At the r2SCAN on HSE06 geometries level, the Y(Hf)–Lu(Hf) complex in monoclinic hafnium oxide (charge -1, spin 1/2, about C1 symmetry, nucleus: O with 3 Hf at 2.05 to 2.16 Å, 2.65 Å from the atom with the most spin) (remark: this charge is never the stable one) shows a quadrupole coupling eQVzz/h of ¹⁷O of -1.81 MHz and a net spin on the atom (in its Voronoi cell) of 0.108 electrons.
At the r2SCAN on HSE06 geometries level, Sc on Mg's site next to Sc on Mg's site in MgO (Fm-3m) (charge +1, spin 1/2, about D2h symmetry, nucleus: O with 5 Mg at 2.09 to 2.13 Å and 1 Sc at 2.17 Å, 2.17 Å from the atom with the most spin, mean of 4 alike) shows a quadrupole coupling eQVzz/h of ¹⁷O of -0.38 MHz and a net spin on the atom (in its Voronoi cell) of 0.017 electrons.
At the r2SCAN on HSE06 geometries level, the H(i)–H(i) complex in theta-alumina (charge -1, spin 1/2, about C1 symmetry, nucleus: O with 3 Al at 1.77 to 1.88 Å, 2.26 Å from the atom with the most spin) (remark: this charge is never the stable one) shows a quadrupole coupling eQVzz/h of ¹⁷O of 2.78 MHz and a net spin on the atom (in its Voronoi cell) of 0.038 electrons.
At the DD-PBE0 on HSE06 geometries level, the W(Hf)–F(O) complex in HfZrO4 (HZO) (Pc) (polar orthorhombic phase, Hf and Zr in alternate (001) planes, charge 0, spin 3/2, on the O site with 2 Hf and 1 Zr at a mean 2.11 Å, about C1 symmetry, nucleus: O with 2 Zr at 2.01 to 2.14 Å and 1 W at 2.06 Å, 2.06 Å from the atom with the most spin) (remark: the sign means little, as η is near 1) shows a quadrupole coupling eQVzz/h of ¹⁷O of -2.12 MHz.
At the r2SCAN on HSE06 geometries level, Tc(Ti) in rutile titanium dioxide (P4_2/mnm) (charge -2, spin 3/2, about Cs symmetry, nucleus: O with 2 Ti at 1.86 to 1.95 Å and 1 Tc at 2.06 Å, 2.06 Å from the atom with the most spin, mean of 2 alike) (remark: this charge is never the stable one) shows a quadrupole coupling eQVzz/h of ¹⁷O of -2.52 MHz and a net spin on the atom (in its Voronoi cell) of 0.041 electrons.
According to r2SCAN on HSE06 geometries, Y(Zr) in monoclinic zirconia (charge +1, spin 1, about C1 symmetry, nucleus: O with 2 Zr at 2.17 to 2.20 Å and 1 Y at 2.37 Å, with the most spin) (remark: a lower, rearranged state exists) has a quadrupole coupling eQVzz/h of ¹⁷O of -12.7 MHz and a net spin on the atom (in its Voronoi cell) of 0.715 electrons.
At the r2SCAN on HSE06 geometries level, the Ge(La)–F(O) complex in hexagonal lanthanum oxide (charge +1, spin 1/2, on the O site with 6 La at a mean 2.73 Å, about Cs symmetry, nucleus: O with 1 Ge at 1.93 Å and 3 La at 2.50 to 2.58 Å, 1.93 Å from the atom with the most spin, mean of 2 alike) (remark: this charge is never the stable one) shows a quadrupole coupling eQVzz/h of ¹⁷O of -4.55 MHz and a net spin on the atom (in its Voronoi cell) of 0.140 electrons.
At the r2SCAN on HSE06 geometries level, the Y(Hf)–La(Hf) complex in zircon-type hafnium silicate (charge 0, spin 1, about C1 symmetry, nucleus: O with 1 Si at 1.65 Å and 1 Hf at 2.09 Å, with the most spin) (remark: the defect's images may have set the spin's place) shows a quadrupole coupling eQVzz/h of ¹⁷O of -7.73 MHz and a net spin on the atom (in its Voronoi cell) of 0.495 electrons.
At the r2SCAN on HSE06 geometries level, Cu(Y) in cubic yttrium oxide (Ia-3) (charge +2, spin 1, on the Y site with 6 O at a mean 2.28 Å, about C1 symmetry, nucleus: O with 1 Cu at 1.88 Å and 3 Y at 2.29 to 2.40 Å, 3.05 Å from the atom with the most spin) (remark: a lower, rearranged state exists) shows a quadrupole coupling eQVzz/h of ¹⁷O of -7.00 MHz and a net spin on the atom (in its Voronoi cell) of 0.025 electrons.
According to r2SCAN on HSE06 geometries, C on Si's site next to S on O's site in alpha-quartz SiO2 (P3221) (charge +1, spin 1/2, about C1 symmetry, nucleus: O with 2 Si at 1.61 Å, 3.17 Å from the atom with the most spin) has a quadrupole coupling eQVzz/h of ¹⁷O of -5.08 MHz and a net spin on the atom (in its Voronoi cell) of 0.021 electrons.
At the r2SCAN on HSE06 geometries level, C on Si's site next to O on C's site in 3C-SiC (F-43m) (3C polytype, charge +1, spin 1/2, about C3v symmetry, nucleus: O with 3 Si at 1.84 Å, part of the defect, 2.77 Å from the atom with the most spin) shows a quadrupole coupling eQVzz/h of ¹⁷O of 6.65 MHz and a net spin on the atom (in its Voronoi cell) of 0.015 electrons.
At the r2SCAN on HSE06 geometries level, Ca on Ga's site next to Li on Ga's site in β-Ga2O3 (C2/m) (charge -2, spin 1/2, on the Ga site with 4 O at a mean 1.84 Å and the Ga site with 6 O at a mean 2.00 Å, about C1 symmetry, nucleus: O with 3 Ga at 1.84 to 1.96 Å, 2.76 Å from the atom with the most spin) shows a quadrupole coupling eQVzz/h of ¹⁷O of 6.86 MHz and a net spin on the atom (in its Voronoi cell) of 0.017 electrons.
According to r2SCAN on HSE06 geometries, Au(Ga) in InGaZnO4 (IGZO) (P2/m) (Ga and Zn ordered in rows, charge -1, spin 1/2, about Cs symmetry, nucleus: O with 2 Zn at 1.90 Å, 1 Ga at 1.94 Å and 1 Au at 2.35 Å, 2.35 Å from the atom with the most spin) has a quadrupole coupling eQVzz/h of ¹⁷O of 0.66 MHz and a net spin on the atom (in its Voronoi cell) of 0.066 electrons.
At the DD-PBE0 on HSE06 geometries level, the F(O)–Al(Si) complex in zircon (ZrSiO4) (charge -1, spin 1/2, about Cs symmetry, nucleus: O with 1 Si at 1.61 Å and 2 Zr at 2.19 to 2.21 Å, 2.21 Å from the atom with the most spin, mean of 2 alike) (remark: the sign means little, as η is near 1) shows a quadrupole coupling eQVzz/h of ¹⁷O of -2.72 MHz.
According to r2SCAN on HSE06 geometries, a vanadium dopant on a Sn site in rutile tin dioxide (P4_2/mnm) (charge 0, spin 1/2, about D2h symmetry, nucleus: O with 1 V at 1.95 Å and 2 Sn at 2.10 Å, 1.95 Å from the atom with the most spin, mean of 2 alike) has a quadrupole coupling eQVzz/h of ¹⁷O of 4.98 MHz and a net spin on the atom (in its Voronoi cell) of -0.024 electrons.
According to r2SCAN on HSE06 geometries, Ru(Zn) in ZnO (zinc oxide) (charge 0, spin 2, about Cs symmetry, nucleus: O with 3 Zn at 1.95 to 1.98 Å and 1 Ru at 2.08 Å, 2.08 Å from the atom with the most spin, mean of 2 alike) has a quadrupole coupling eQVzz/h of ¹⁷O of 0.63 MHz and a net spin on the atom (in its Voronoi cell) of 0.190 electrons.